Simulation summary

Formula, System, Theory, Remark, Result
low-cristobalite SiO2 (101) facet terminated by single silanols at 4.9/nm², "C atom (in C2H6O2Si; bonded to 3 H and O; one of 2 alike) of the adsorbed product of the step O-Si(nPr)(OMe)2* + H → O-Si(OMe)2* + C3H8 (earlier: Si(nPr)(OMe)3 binds at O-H and loses OMe as MeOH), adsorbate coverage of 0.61 per nm²", PBEsol ΔSCF on r2SCAN+rVV10 geometries, "its lab check passed, but had no case like this; the product may have lower forms", "C 1s BE (vs. E_vac of the adsorbate-free surface, one-point calibration to experiment) 292.31 eV"
"bare NiSi(010), in the setting Pnma, whose b is the shortest axis", "C atom (in C4H10Al; bonded to 3 H and C; one of 2 alike) of reacted AlEt3 (split into C4H10Al (on Ni) and C2H5 (on Si)), coverage 0.89 per nm²", RPBE ΔSCF on r2SCAN+rVV10 geometries, "its lab check passed, but had no case like this; the thin slab distorts; the surface is metastable, as it has a lower form; other products may be lower", binding energy Eb of the carbon 1s level with respect to the Fermi energy after calibration to one experimental line 284.54 eV
pristine (-111) facet of m-ZrO2, "C atom (bonded to O and 2 C, and to O of the surface) of intact adsorbed acetylacetone (enol), adsorbate coverage of 0.75 per nm²", r2SCAN ΔSCF on r2SCAN+rVV10 geometries, "its lab check passed, but had no case like this; at best metastable, as a reacted form is lower", "C 1s BE (vs. E_vac of the adsorbate-free surface, one-point calibration to experiment) 292.94 eV"
bare W(110) surface, "C atom (bonded to 3 H and C) of intact adsorbed BuOH, adsorbate coverage of 0.88 per nm²", r2SCAN ΔSCF on r2SCAN+rVV10 geometries, "its lab check passed, but had no case like this; the hole is probably overscreened in this small cell", binding energy Eb of the carbon 1s level with respect to the Fermi energy after calibration to one experimental line 284.78 eV
surface-hydroxylated m-HfO2(-111) (2.3 OH_t and 2.3 OH_br per nm²), "C atom (bonded to 3 H and C; one of 2 alike) of intact adsorbed acetylacetone (enol), adsorbate coverage of 0.76 per nm²", HSE06 ΔSCF on r2SCAN+rVV10 geometries, "its lab check passed, but had no case like this; at best metastable, as a reacted form is lower; a bond of the surface opens", "C 1s BE (vs. E_vac of the adsorbate-free surface, one-point calibration to experiment) 289.67 eV"
bare Ru(0001), "C atom (in C12H13Ru; bonded to H, 2 C and Ru; C-C 1.44 to 1.52 Å, C-Ru 2.19 Å) of reacted (benzene)(1,3-cyclohexadiene)ruthenium (split into C12H13Ru (on Ru) and H (on Ru)), coverage 0.99 per nm²", PBEsol ΔSCF on r2SCAN+rVV10 geometries, "its lab check passed, but had no case like this; other products may be lower", binding energy Eb of the carbon 1s level with respect to the Fermi energy after calibration to one experimental line 283.92 eV
a-InGaZnO4 (6.9 OH/nm²), "C atom (bonded to H, 2 C and Mg; C-C 1.42 Å, C-Mg 2.34 Å; one of 5 alike) of intact adsorbed MgCp2, adsorbate coverage of 0.86 per nm²", PBEsol ΔSCF on r2SCAN+rVV10 geometries, "its lab check passed, but had no case like this; one small patch, and a learned potential made the glass; the surface is metastable, as it has a lower form; partly dissociated, with a bond stretched by over 18%; a bond of the surface opens", "C 1s BE (vs. E_vac of the adsorbate-free surface, one-point calibration to experiment) 288.61 eV"
gaseous tris(dimethylamido)indium (In(NMe2)3), "C atom (bonded to 3 H and N; one of 6 alike), gas phase, single molecule", r2SCAN ΔSCF on r2SCAN+rVV10 geometries, "its lab check passed, but lacked some of these elements", "C 1s photoelectron peak position on a vacuum-referenced binding-energy scale calibrated with one experimental line 290.94 eV; C 1s CLS relative to C coordinated to 4 H in an isolated CH4 molecule 0.10 eV; C 1s CLS in the initial-state approximation, relative to C bonded to 4 H in an isolated CH4 molecule 0.95 eV; C 1s final-state shift (screening part only) vs. C bonded to 4 H in CH4(g) -0.85 eV"
gaseous bis(1-dimethylamino-2-methyl-2-propoxo)tin (Sn(dmamp)2), "C atom (bonded to 3 H and C; one of 4 alike), gas phase, single molecule", HSE06 ΔSCF on r2SCAN+rVV10 geometries, -, C 1s photoelectron peak position on a vacuum-referenced binding-energy scale calibrated with one experimental line 289.73 eV; C 1s CLS relative to C coordinated to 4 H in an isolated CH4 molecule -1.11 eV
bare Co(0001), "C atom (in C2H5S; bonded to 2 H, C and S) of reacted EtSH (split into C2H5S (on Co) and H (on Co)), coverage 1.19 per nm²", RPBE ΔSCF on r2SCAN+rVV10 geometries, "its lab check passed, but had no case like this; other products may be lower", binding energy Eb of the carbon 1s level with respect to the Fermi energy after calibration to one experimental line 284.84 eV
gaseous tris(dimethylamido)aluminium (Al(NMe2)3), "C atom (bonded to 3 H and N; one of 6 alike), gas phase, single molecule", RPBE ΔSCF on r2SCAN+rVV10 geometries, "its lab check passed, but lacked some of these elements", C 1s photoelectron peak position on a vacuum-referenced binding-energy scale calibrated with one experimental line 290.97 eV; C 1s CLS relative to C coordinated to 4 H in an isolated CH4 molecule 0.13 eV
"Mo(110)-(2×1)-O (θ = 1/2, 3-fold hollow sites)", "C atom (in C6H13S; bonded to 2 H and 2 C; C-C 1.52 to 1.53 Å) of reacted HexSH (split into C6H13S (on Mo) and H (on Mo)), adsorbate coverage of 0.89 per nm²", PBEsol ΔSCF on r2SCAN+rVV10 geometries, "its lab check passed, but had no case like this; other products may be lower", binding energy Eb of the carbon 1s level with respect to the Fermi energy after calibration to one experimental line 284.99 eV
Ir(111) surface with a 1/4 ML (2×2) oxygen overlayer in fcc hollow sites, "C atom (bonded to H and 2 C, and to O of the surface) of intact adsorbed aniline, adsorbate coverage of 0.98 per nm²", RPBE ΔSCF on r2SCAN+rVV10 geometries, "its lab check passed, but had no case like this; a bond of the surface opens", binding energy Eb of the carbon 1s level with respect to the Fermi energy after calibration to one experimental line 285.65 eV
pristine RuAl(110), "C atom (bonded to 3 H and N; C-N 1.44 Å; one of 2 alike) of intact adsorbed Ti(NMe2)4, adsorbate coverage of 1.00 per nm²", PBEsol ΔSCF on r2SCAN+rVV10 geometries, "its lab check passed, but had no case like this", binding energy Eb of the carbon 1s level with respect to the Fermi energy after calibration to one experimental line 285.40 eV
bare Si(100) in the p(2×2) buckled-dimer reconstruction, "C atom (bonded to H and 2 O, and to Si of the surface) of intact adsorbed HCOOH, adsorbate coverage of 0.85 per nm²", HSE06 ΔSCF on r2SCAN+rVV10 geometries, "at best metastable, as a reacted form is lower", "C 1s BE (vs. E_vac of the adsorbate-free surface, one-point calibration to experiment) 291.47 eV"
bare Rh(111) surface, "C atom (bonded to 3 H and N; one of 8 alike) of intact adsorbed Hf(NMe2)4, adsorbate coverage of 1.01 per nm²", RPBE ΔSCF on r2SCAN+rVV10 geometries, "its lab check passed, but had no case like this", binding energy Eb of the carbon 1s level with respect to the Fermi energy after calibration to one experimental line 285.34 eV
"bare cubic TaN(100), distorted", "C atom (bonded to 3 H and C) of intact adsorbed acetic acid, coverage 0.65 per nm²", PBEsol ΔSCF on r2SCAN+rVV10 geometries, "its lab check passed, but had no case like this; the thin slab distorts; the surface is metastable, as it has a lower form; the slab is probably too thin, so it may be 0.4 eV off; at best metastable, as a reacted form is lower", binding energy Eb of the carbon 1s level with respect to the Fermi energy after calibration to one experimental line 285.77 eV
gaseous butanethiol (BuSH), "C atom (bonded to 3 H and C), isolated molecule", r2SCAN ΔSCF on r2SCAN+rVV10 geometries, -, "C 1s photoelectron peak position on a vacuum-referenced binding-energy scale calibrated with one experimental line 290.64 eV; C 1s CLS relative to C coordinated to 4 H in an isolated CH4 molecule -0.20 eV; C 1s CLS in the initial-state approximation, relative to C bonded to 4 H in an isolated CH4 molecule 0.37 eV; C 1s final-state shift (screening part only) vs. C bonded to 4 H in CH4(g) -0.57 eV"
bare CoSi2(111) slab whose topmost trilayer is Si–Co–Si, "C atom (bonded to 3 H and C; C-C 1.48 Å) of intact adsorbed acetylacetone (enol), adsorbate coverage of 0.91 per nm²", RPBE ΔSCF on r2SCAN+rVV10 geometries, "its lab check passed, but had no case like this", binding energy Eb of the carbon 1s level with respect to the Fermi energy after calibration to one experimental line 285.17 eV
bare Pt(111) surface, "C atom (in C5H5Ru; bonded to H, 2 C and Ru; one of 5 alike) of the adsorbed product of the step RuCp2 → Ru(C5H5)* + C5H5*, adsorbate coverage of 0.94 per nm²", RPBE ΔSCF on r2SCAN+rVV10 geometries, "its lab check passed, but had no case like this; the program warned about the relaxation's electronic state; the product may have lower forms", binding energy Eb of the carbon 1s level with respect to the Fermi energy after calibration to one experimental line 284.41 eV
pristine TiN(100), "C atom (bonded to 2 C and S) of intact adsorbed PhSH, adsorbate coverage of 0.86 per nm²", PBEsol ΔSCF on r2SCAN+rVV10 geometries, "its lab check passed, but had no case like this", binding energy Eb of the carbon 1s level with respect to the Fermi energy after calibration to one experimental line 285.74 eV
amorphous Al2O3 with 7.2 OH per nm², "C atom (bonded to 2 F, and to O and Al of the surface) of intact adsorbed CF2, coverage 0.90 per nm²", PBEsol ΔSCF on r2SCAN+rVV10 geometries, "its lab check passed, but had no case like this; one small patch, and a learned potential made the glass; the surface is metastable, as it has a lower form; at best metastable, as a reacted form is lower; a bond of the surface opens", "C 1s BE (vs. E_vac of the adsorbate-free surface, one-point calibration to experiment) 294.17 eV"
gaseous triphenylbismuth (BiPh3), "C atom (bonded to 2 C and Bi; one of 3 alike), gas phase, single molecule", r2SCAN ΔSCF on r2SCAN+rVV10 geometries, "its lab check passed, but lacked some of these elements", "C 1s photoelectron peak position on a vacuum-referenced binding-energy scale calibrated with one experimental line 289.23 eV; C 1s CLS relative to C coordinated to 4 H in an isolated CH4 molecule -1.61 eV; C 1s CLS in the initial-state approximation, relative to C bonded to 4 H in an isolated CH4 molecule 0.80 eV; C 1s final-state shift (screening part only) vs. C bonded to 4 H in CH4(g) -2.41 eV"
hydrogen-passivated Si0.5Ge0.5(100)-2×1 surface (one H on each dimer atom), "C atom (in C7H7O; bonded to H and 2 C; one of 5 alike) of reacted benzaldehyde (turned into C7H7O (with H from the slab, on Si)), adsorbate coverage of 0.82 per nm²", r2SCAN ΔSCF on r2SCAN+rVV10 geometries, "its lab check passed, but had no case like this; one random arrangement of the alloy; other products may be lower", "C 1s BE (vs. E_vac of the adsorbate-free surface, one-point calibration to experiment) 289.21 eV"
"gaseous N,N'-diisopropylformamidine (HiPr-fmd)", "C atom (bonded to H and 2 N), isolated molecule", PBEsol ΔSCF on r2SCAN+rVV10 geometries, -, C 1s photoelectron peak position on a vacuum-referenced binding-energy scale calibrated with one experimental line 291.83 eV; C 1s CLS relative to C coordinated to 4 H in an isolated CH4 molecule 0.99 eV
bare C54-phase TiSi2(001), "C atom (in C4F5; bonded to 2 F and 2 C; one of 2 alike) of reacted octafluorocyclobutane (split into F (on Ti), C4F5 (on Ti) and 2 × F (on Si and Ti)), adsorbate coverage of 0.64 per nm²", PBEsol ΔSCF on r2SCAN+rVV10 geometries, "its lab check passed, but had no case like this; the thin slab distorts; the surface is metastable, as it has a lower form; other products may be lower", binding energy Eb of the carbon 1s level with respect to the Fermi energy after calibration to one experimental line 288.93 eV
gaseous (cyclopentadienyl)tris(dimethylamido)hafnium (HfCp(NMe2)3), "C atom (bonded to 3 H and N; one of 6 alike), isolated molecule", RPBE ΔSCF on r2SCAN+rVV10 geometries, "its lab check passed, but lacked some of these elements", C 1s photoelectron peak position on a vacuum-referenced binding-energy scale calibrated with one experimental line 290.66 eV; C 1s CLS relative to C coordinated to 4 H in an isolated CH4 molecule -0.18 eV
bare Cu(111), "C atom (in C5H5; bonded to H and 2 C, and to Cu of the surface; one of 4 alike) of the adsorbed product of the step RuCp2 → Ru(C5H5)* + C5H5*, coverage 1.14 per nm²", RPBE ΔSCF on r2SCAN+rVV10 geometries, "its lab check passed, but had no case like this; the product may have lower forms", binding energy Eb of the carbon 1s level with respect to the Fermi energy after calibration to one experimental line 284.13 eV
"gaseous N,N'-di-tert-butylacetamidine (HtBu-amd)", "C atom (bonded to 3 H and C; C-C 1.53 Å; the 2nd highest in binding energy of 3 such; one of 3 alike), gas phase, single molecule", RPBE ΔSCF on r2SCAN+rVV10 geometries, -, C 1s photoelectron peak position on a vacuum-referenced binding-energy scale calibrated with one experimental line 289.86 eV; C 1s CLS relative to C coordinated to 4 H in an isolated CH4 molecule -0.98 eV
gaseous trifluoroacetic acid (CF3COOH), "C atom (bonded to 3 F and C), gas phase, single molecule", r2SCAN ΔSCF on r2SCAN+rVV10 geometries, -, "C 1s photoelectron peak position on a vacuum-referenced binding-energy scale calibrated with one experimental line 299.13 eV; C 1s CLS relative to C coordinated to 4 H in an isolated CH4 molecule 8.29 eV; C 1s CLS in the initial-state approximation, relative to C bonded to 4 H in an isolated CH4 molecule 8.26 eV; C 1s final-state shift (screening part only) vs. C bonded to 4 H in CH4(g) 0.03 eV"